## Be8Se7O in P3m1
HSE06+BSE results
refractive index at 589 nm with excitons: 2.587